Calculations on the band of the skeletal bend at C bonded to Ni and O (mixed with the skeletal bend at Ni bonded to three C and three Rh; 2 modes per cell) at the reacting site after the step Ni(CO)4 → Ni(CO)3* + CO* on pristine Rh(111) slab (computational cell 1.0 nm² in area) with PBEsol (remark: such values missed their lab check in r2SCAN+rVV10; the product may have lower forms) yield a harmonic wavenumber (intensity-weighted mean) of 408 cm-1.
Calculations on the band of the bend of OH bonded to Si (the higher in wavenumber of 2 such; one mode per cell) at the reacting site before the step Zn-O-H* + HfCl4 → Zn-O-HfCl3* + HCl (earlier: ZnMe2 binds at O-H and loses Me as CH4, then H2O replaces the grafted group's Me with OH, releasing CH4) on hydroxylated (101) face of α-cristobalite SiO2 with 4.9 OH nm⁻² present as single silanols (computational cell 1.6 nm² in area) with rev-vdW-DF2 (remark: such values missed their lab check in r2SCAN+rVV10) yield a harmonic wavenumber of 1127 cm-1.
With binary-encounter-Bethe (BEB) theory on Hartree-Fock orbitals with an ωB97M-V threshold, we obtain for gaseous AlMe(SMe) (name: (methanethiolato)(methyl)aluminium) (remark: this method missed its lab check) a peak total electron-impact ionization cross section of 13.3 Å².
Calculations on a Zn atom (bonded to 4 O at 1.92 to 2.04 Å) in a-In–Ga–Zn–O with cation ratio In:Ga:Zn = 1:3:6 (undefected host, quenched structure no. 6) with r²SCAN with semicore states (remark: such values missed their lab check; a learned potential made the glass) yield a quadrupole coupling C_Q of ⁶⁷Zn of 29.2 MHz.
With RPBE//rev-vdW-DF2, we obtain for the reaction SiH3Cl* → SiH3* + Cl* on Si-terminated CoSi2(111) precovered with 1.3 iPr-amd per nm² (1.49 nm² cell, iPr-amd: N,N'-diisopropylacetamidinate) (remark: not checked against measurements) a reaction energy (each species adsorbed separately) of -0.45 eV.
Calculations on a Ga atom (bonded to 5 O; 3.90 Å from the defect) at an O vacancy with one H 2.6 Å away (charge -1; as H on metal; the missing O was bonded to 4 Ga; the metals nearest to the vacant site are Ga at 1.5 Å, Ga at 1.8 Å, Ga at 2.3 Å, Ga at 2.3 Å and Ga at 3.3 Å) in amorphous form of Ga2O3 with HSE06 on r²SCAN geometries (remark: such values missed their lab check; a learned potential made the glass; metals trap two of the electrons) yield a quadrupole coupling C_Q of ⁷¹Ga of 18.2 MHz.
Calculations on In on Sn's site next to In on Sn's site in rutile SnO2 (space group P42/mnm) (charge 0, spin 1, about Cs symmetry, nucleus: O with 2 Sn at 2.16 to 2.18 Å and 1 In at 2.30 Å, 3.33 Å from the atom with the most spin) with PBEsol on HSE06 geometries (remark: not a gapped ground state in this method) yield an isotropic ¹⁷O hyperfine coupling a of -9.37 MHz, an axial ¹⁷O hyperfine coupling b (A∥ = a + 2b) of -37.0 MHz, a quadrupole coupling eQVzz/h of ¹⁷O of -4.60 MHz and a net spin on the atom (in its Voronoi cell) of 0.517 electrons.
Calculations on one Cl atom replacing one O atom in a-InGaZnO4 (threefold O site in the pristine host, with Zn at 1.96 Å and In at 2.03 and 2.08 Å) with r²SCAN (remark: a learned potential made the glass; not checked against measurements; one site in one model) yield a Fermi level, counted upwards from the conduction band minimum, at which the ion takes two electrons and parts into a neutral O vacancy and a distant ion (charge +1) of 0.35 eV.
With r²SCAN+rVV10, we obtain for one Se atom on suspended h-BN monolayer with a four-atom hole around a removed N and its three neighbours, 6 rim dangling bonds each capped by one H (at the transition state for permeation) a net spin moment of 0.00 μB.
Calculations on interstitial Cr in NiSi (space group Pnma) with r²SCAN (remark: not checked against measurements; it pushes an atom of Ni off its site) yield a solution energy (against bulk Cr) of 1.96 eV.
Calculations on Br migration by the interstitial mechanism in Ti2N (space group P42/mnm) (in the fastest direction, along [001], under 1 bar each of HBr and H2, as if the solution stayed dilute and no compound formed) with PBEsol + harmonic transition-state theory on rescaled r²SCAN geometries and vibrations (remark: not checked against measurements; the small cell strains the saddle, raising its energy; one saddle of the network is mostly a move of host atoms, with an assumed prefactor; rough, as the barrier is comparable to kT) yield a log10 of the permeability in atoms/(m s) (100 °C) of -40.2, a log10 of the permeability in atoms/(m s) (400 °C) of -15.0 and a log10 of the permeability in atoms/(m s) (800 °C) of -3.3.
Calculations on perovskite SrHfO3 with 2 K for Sr and 1 O vacancy in 8 formula units (lowest arrangement found, stress-free, space group Pm, pseudocubic axes a ≤ b ≤ c) with r²SCAN+rVV10 (remark: not checked against measurements; includes local shifts around the defects) yield a mean polar displacement of Hf along a of 0.010 Å, a mean polar displacement of Hf along b of 0.006 Å, a mean polar displacement of Hf along c of 0.000 Å and an ionic polarization from formal charges of 2.3 μC/cm².